First-principles data

r2SCAN meta-GGA run on Ga3PtSr2 in P-6m2 finished: bulk elastic modulus = 56 GPa